First-principles data

crystal & system & theory & remark & energy relative to the polar Pca21 phase [meV per formula unit] \\
\hline
tetragonal (P42/nmc) HfO2 with Y on 3.12% of the cation sites and F on 1.56% of the anion sites & stress-free, one quasi-random Hf31YO63F cell & HSE06 on r2SCAN+rVV10 geometries & the same calculation in r2SCAN+rVV10 missed its lab check & 75.0 \\
monoclinic (P21/c) ZrO2 with Ce on 12.5% of the cation sites, with the dopants filling adjacent cation planes in turn, normal to the polar phase's c axis & stress-free, Zr28Ce4O64 cell & GGA-PBEsol & not checked against measurements & -25.9 \\
monoclinic Hf0.5Zr0.5O2, space group P21/c, with In on 3.12% and Ta on 3.12% of cation sites & stress-free, one quasi-random Hf15Zr15InTaO64 cell & DFT-LDA & not checked against measurements & -41.2 \\
monoclinic (P21/c) Hf0.5Zr0.5O2 with Mn on 6.25% of the cation sites and compensating vacancies on 3.12% of the O sites & stress-free, one quasi-random Hf15Zr15Mn2O62 cell & r²SCAN & not checked against measurements & -52.4 \\
monoclinic ZrO2, space group P21/c, with In on 6.25% and Nb on 6.25% of cation sites & stress-free, one quasi-random Zr28In2Nb2O64 cell & HSE06 on r2SCAN+rVV10 geometries & not checked against measurements & -53.9 \\
tetragonal (P42/nmc) ZrO2 with La on 12.5% of the cation sites, Ti on 6.25% of the cation sites and compensating vacancies on 3.12% of the O sites & stress-free, one quasi-random Zr26La4Ti2O62 cell & r²SCAN & the same calculation in r2SCAN+rVV10 missed its lab check; the polar phase is strongly distorted; the tetragonal cell is distorted, and is tetragonal only on average & -29.6 \\
6.25 cat% Sr-doped t-HfO2 (P42/nmc) with charge-compensating vacancies on 3.12% of the oxygen sites and dopants filling, one after another, neighboring cation layers normal to the polar-phase b axis & stress-free, Hf30Sr2O62 cell & GGA-PBEsol & the same calculation in r2SCAN+rVV10 missed its lab check; the tetragonal cell is distorted, and is tetragonal only on average & -14.7 \\
non-polar orthorhombic Hf0.5Zr0.5O2 (space group Pbcn) with substitutional molybdenum at 12.5% of cation sites and charge-compensating vacancies at 6.25% of cation sites & stress-free, one quasi-random Zr14Hf12Mo4O64 cell & DFT-LDA & not checked against measurements & 1.9 \\
centrosymmetric orthorhombic (Pbcn) HfO2 with In dopants on 3.12% and Ta dopants on 3.12% of the metal sites & stress-free, one quasi-random Hf30InTaO64 cell & DFT-LDA & not checked against measurements & 111.9 \\
P21/c HfO2 with 25% of the cations replaced by Zr & stress-free, one quasi-random Hf24Zr8O64 cell & DFT-LDA & not checked against measurements & -46.8 \\
(La, F)-codoped Hf0.5Zr0.5O2 in the antipolar Pbca structure (6.25% cation and 3.12% anion substitution, respectively) & stress-free, one quasi-random Hf15Zr15La2O62F2 cell & r2SCAN+rVV10 & not checked against measurements & -9.2 \\
t-ZrO2:B (P42/nmc) with 12.5% B on the cation sublattice and 3.12% charge-compensating V_O on the O sublattice & stress-free, one quasi-random Zr28B4O62 cell & HSE06 on r2SCAN+rVV10 geometries & the same calculation in r2SCAN+rVV10 missed its lab check; the polar phase is strongly distorted; the tetragonal cell is distorted, and is tetragonal only on average & 61.9 \\
antipolar orthorhombic (Pbca) ZrO2 with Ce on 3.12% of the cation sites & stress-free, one quasi-random Zr31CeO64 cell & HSE06 on r2SCAN+rVV10 geometries & not checked against measurements & -5.8 \\
antipolar orthorhombic (Pbca) Hf0.5Zr0.5O2 with Al on 6.25% of the cation sites, Y on 6.25% of the cation sites and compensating vacancies on 3.12% of the O sites & stress-free, one quasi-random Hf14Zr14Al2Y2O62 cell & r2SCAN+rVV10 & not checked against measurements & -17.6 \\
ZrO2, tetragonal, S.G. P42/nmc, 6.25% of cation sites occupied by Ti & stress-free, one quasi-random Zr30Ti2O64 cell & r2SCAN+rVV10 & this method missed its lab check & 17.7 \\
O-deficient, Y-doped monoclinic HfO2 (P21/c), 6.25% of cation sites holding Y and 1.56% of O sites empty for charge neutrality & stress-free, one quasi-random Hf30Y2O63 cell & HSE06 on r2SCAN+rVV10 geometries & not checked against measurements & -58.9 \\
t-phase HfO2 (space group P42/nmc) with 3.12 cation% Lu and 3.12 cation% Nb & stress-free, one quasi-random Hf30LuNbO64 cell & r²SCAN & the same calculation in r2SCAN+rVV10 missed its lab check & 72.2 \\
tetragonal (P42/nmc) ZrO2 with Cr on 12.5% of the cation sites and compensating vacancies on 3.12% of the O sites & stress-free, one quasi-random Zr28Cr4O62 cell & GGA-PBEsol & the same calculation in r2SCAN+rVV10 missed its lab check; the tetragonal cell is distorted, and is tetragonal only on average & -19.5 \\
ZrO2 + 9.38 at.% Ce (cation basis), orthorhombic Pbca, antipolar & stress-free, one quasi-random Zr29Ce3O64 cell & r2SCAN+rVV10 & not checked against measurements & -8.1 \\
(Sc, F)-codoped ZrO2 in the antipolar Pbca structure (6.25% cation and 3.12% anion substitution, respectively) & stress-free, one quasi-random Zr30Sc2O62F2 cell & HSE06 on r2SCAN+rVV10 geometries & not checked against measurements & -6.2 \\
t-Hf0.5Zr0.5O2:Lu (P42/nmc) with 6.25% Lu on the cation sublattice and 1.56% charge-compensating V_O on the O sublattice & stress-free, one quasi-random Hf15Zr15Lu2O63 cell & HSE06 on r2SCAN+rVV10 geometries & the same calculation in r2SCAN+rVV10 missed its lab check & 26.8 \\
monoclinic ZrO2, space group P21/c, with Y on 12.5% and Nb on 12.5% of cation sites & stress-free, one quasi-random Zr24Y4Nb4O64 cell & r2SCAN+rVV10 & not checked against measurements & -15.8 \\
t-Hf0.5Zr0.5O2:Bi (P42/nmc) with 12.5% Bi on the cation sublattice and 3.12% charge-compensating V_O on the O sublattice & stress-free, one quasi-random Hf14Zr14Bi4O62 cell & GGA-PBEsol & the same calculation in r2SCAN+rVV10 missed its lab check; the tetragonal cell is distorted, and is tetragonal only on average & -12.2 \\
Hf0.5Zr0.5O2, tetragonal, S.G. P42/nmc, 3.12% of cation sites occupied by Ce & stress-free, one quasi-random Zr16Hf15CeO64 cell & DFT-LDA & the same calculation in r2SCAN+rVV10 missed its lab check & 30.0 \\